Computed values

r2SCAN gives TaLa₂NaO₆ (R3, #146) a cell length a of 5.851 Å and a unit cell dimension c of 14.22 Å.
PBEsol predicts that the delafossite copper gallium oxide (101̄0) surface (R3̄m, #166) (4.3 Å film) has an electron work function of 5.48 eV.
MN15-L gives D022 niobium trialuminide a density of electronic states g(E) within roughly 0.4 eV on either side of the Fermi level of 0.157 states/eV per atom.
PBEsol gives InZnY₂ (P4/mmm, #123) (remark: without LO-TO splitting) a highest phonon wavenumber at q = 0 (without LO–TO splitting) of 156 1/cm.
BEEF-vdW predicts that Mg3Pb3Cu4In4 (C2/m) (remark: doubtful: it includes the strain energy of another functional's geometry) has a mixing energy relative to Mg₃Cu₂In₂ and Pb₃Cu₂In₂ in the Cmmm structure of 24.24 meV atom⁻¹.
HSE06 gives a carbon substitutional on germanium (C_{Ge}) in trigonal GST-147 (1 in 4) (remark: doubtful: it includes the strain energy of another functional's geometry) an energy of substitution of 4.47 eV.
vdW-DF2 predicts that a neutral oxygen vacancy (V_{O}) (site 2 of 4) in Zn₆CdO₇ (Imm2, #44) (28-atom cell, from the pure elements) (remark: doubtful: it includes the strain energy of another functional's geometry) has a ΔEf of 3.91 eV.
PBEsol gives the Mo₃W₂V₃ (100) surface (Immm, #71) (6.1 Å film) a γ_surf of 3.63 J/m^2.
r2SCAN+rVV10 gives a neutral Se vacancy in Re2SeTe3 (P-1) (36-atom cell) an average outward movement of the atoms coordinating the defect site of -0.031 Å and a largest displacement of a host atom of 0.137 Å.
HLE16 predicts that a niobium substitutional on hafnium (Nb_{Hf}) in SnHfSrRaO₆ (F4̄3m, #216) (1 in 4) has a calculated maximum bandgap in the neighbourhood of the Fermi energy of 3.247 eV and a calculated E_LUMO − E_HOMO of 0.000 eV.
r2SCAN gives a neutral Se vacancy (site 3 of 4) in Nb2WReSe8 (Pmm2) (24-atom cell) a density of electronic states g(E) within roughly 0.4 eV on either side of the Fermi level of 0.351 states/eV per atom, a spin polarization around the Fermi energy of -27.77 %, a net spin magnetisation per cell of 3.565 μB and a maximum local spin moment of 0.534 μB.
HSE06 gives a germanium substitutional on silicon (Ge_{Si}) (next to 2 Fe and 7 Zr) in Fe₂Zr₃Si₃ (Cmcm, #63) (1 in 18) a density of electronic states g(E) within roughly 0.4 eV on either side of the Fermi level of 0.517 states/eV per atom.
r2SCAN gives a neutral tungsten vacancy (V_{W}) (site 2 of 2) in RuW₃Ta₄ (Pmmm, #47) (32-atom cell) a density of electronic states g(E) within roughly 0.4 eV on either side of the Fermi level of 0.576 states/eV per atom.
r2SCAN+SOC predicts that a neutral gallium-on-vanadium antisite defect (Ga_{V}) in Heusler GaRu₂V (32-atom cell, from the pure elements) has a ΔEf of 0.84 eV.
r2SCAN+rVV10 gives an iron substitutional on platinum (Fe_{Pt}) in ZnCuPtTa (F4̄3m, #216) (1 in 8) a density of electronic states g(E) within roughly 0.4 eV on either side of the Fermi level of 0.461 states/eV per atom.
r2SCAN gives Ni₄PdCu₅La₂ (Cmmm, #65) a crystallographic density Dx of 8.624 g/cm³, an average nearest-neighbor distance of 2.543 Å, a cell length a of 4.956 Å, a cell length b of 8.920 Å, a unit cell dimension c of 8.161 Å and a mean nearest-neighbour (NN) distance of palladium for a coordination number of 8 of 2.577 Å.
optB86b-vdW gives BeHg3S4 (P-43m) a median energy of optical transitions of 3.607 eV.
LDA predicts that the Al₃Cu₂Ag₃ (112̄0) surface (R3m, #160) (5.7 Å film) has a calculated band gap of 0.00 eV.
MGGAC gives UO2Cl2 (R-3m) a hole effective mass mh* harmonically averaged over directions of 3.030 m₀.
r2SCAN+SOC gives an indium substitutional on magnesium (In_{Mg}) in ZnAu₃Sc₂Mg₂ (P4̄m2, #115) (1 in 8) a density of electronic states g(E) within roughly 0.4 eV on either side of the Fermi level of 0.440 states/eV per atom.
HSE06 predicts that a cadmium substitutional on magnesium (Cd_{Mg}) in Pd₉HfMg₂ (P4/mmm, #123) (1 in 4) has a density of electronic states g(E) within roughly 0.4 eV on either side of the Fermi level of 0.532 states/eV per atom.
r2SCAN gives Ag₃Ti₃Hf₃Hg₂Mg (Cmm2, #35) a longitudinal sound velocity vl (polycrystalline) of 4.002 km/s, a transverse elastic wave velocity in the polycrystal of 2.114 km/s and a Debye temperature ΘD from the average sound velocity of 263.1 K.
HSE06 gives Ni₃Pt₂Si₂ (C2/m, #12) a calculated band gap of 0.00 eV.
MACE-MPA-0 (machine-learned potential) predicts that ordered Mg₀.₂₅Cd₀.₇₅S₀.₂₅Se₀.₇₅ (P1, #1) has a cell volume per atom of 28.5 Å³ per atom.